| crystal | space group | theory | energy of mixing from TiO2 and ZrO2 in the I41/amd structure [meV/atom] |
|---|---|---|---|
| Zr3TiO8 | C222 | LDA+U | 16.01 |